Ta_2 on TiN(111) whose next N layer is fully replaced by O, most stable structure located, not reacted with the substrate by r²SCAN+rVV10 (remark: this method missed its lab check; rests on an intact structure that is metastable against reacting with the surface; an idealized termination) → energy gain per atom on clustering of isolated adatoms (positive if clustering is favorable) -0.82 eV, E_(N−1) + E_1 − E_N (adsorbed clusters and isolated adatom) -1.65 eV, per-atom energy with the bulk metal as zero 3.30 eV, per-atom atomisation energy of the adsorbed cluster into gas-phase atoms, leaving the clean slab 5.00 eV
2-atom palladium cluster on the (111) surface of silicon, each top Si atom capped by one H, putative ground state, reactive adsorption included by HSE06+D3(BJ)//r²SCAN+rVV10 (remark: the same calculation in r2SCAN+rVV10 missed its lab check; it reacts with the surface, and a lower structure may well be missing) → energy gain per atom on clustering of isolated adatoms (positive if clustering is favorable) 0.07 eV, per-atom atomisation energy of the adsorbed cluster into gas-phase atoms, leaving the clean slab 3.11 eV
Ir_2 on α-cristobalite SiO2(101) with 4.9 Cl/nm², most stable structure located, not reacted with the substrate by r²SCAN+rVV10 (remark: this method missed its lab check; an atom lies within the surface; rests on an intact structure that is metastable against reacting with the surface) → energy gain per atom on clustering of isolated adatoms (positive if clustering is favorable) 1.13 eV, E_(N−1) + E_1 − E_N (adsorbed clusters and isolated adatom) 2.26 eV, per-atom energy with the bulk metal as zero 4.85 eV, per-atom atomisation energy of the adsorbed cluster into gas-phase atoms, leaving the clean slab 2.73 eV
a 2-atom Sb cluster on bare cubic TaN(100), distorted, lowest form found, unreacted with the surface by r²SCAN+rVV10 (remark: this method missed its lab check; the slab's magnetism may be an artefact; a soft, vacancy-free slab, unlike the real crystal) → energy gain per atom on clustering of isolated adatoms (positive if clustering is favorable) 0.42 eV, E_(N−1) + E_1 − E_N (adsorbed clusters and isolated adatom) 0.84 eV, per-atom atomisation energy of the adsorbed cluster into gas-phase atoms, leaving the clean slab 3.38 eV
Ir_4 cluster on hydroxylated α-Al2O3(0001) with 15.3 bridging OH groups per nm², most stable structure located, not reacted with the substrate by rev-vdW-DF2 (remark: the same calculation in r2SCAN+rVV10 missed its lab check) → energy gain per atom on clustering of isolated adatoms (positive if clustering is favorable) 2.75 eV, E_(N−1) + E_1 − E_N (adsorbed clusters and isolated adatom) 4.29 eV, per-atom energy with the bulk metal as zero 3.38 eV, per-atom atomisation energy of the adsorbed cluster into gas-phase atoms, leaving the clean slab 4.32 eV, fragmentation energy into adsorbed clusters of 2 and 2 atoms 4.15 eV